Simulation summary

When hexagonal ε-niobium mononitride is calculated with r2SCAN, the bandwidth of hyperbolic dispersion is 0.00 eV and the mean imaginary part of the interband dielectric function from 800 to 2500 nm is 72. When Co4Al in I4/m is calculated with r2SCAN, the bandwidth of hyperbolic dispersion is 0.00 eV and the mean imaginary part of the interband dielectric function from 800 to 2500 nm is 29. We ran r2SCAN on AgPd₃Y₄ in Pmm2 and found that its bandwidth of hyperbolic dispersion is 0.00 eV and its mean imaginary part of the interband dielectric function from 800 to 2500 nm is 31. We ran r2SCAN on Al₆Mg₂Y in P6/mmm and found that its bandwidth of hyperbolic dispersion is 0.00 eV and its mean imaginary part of the interband dielectric function from 800 to 2500 nm is 47.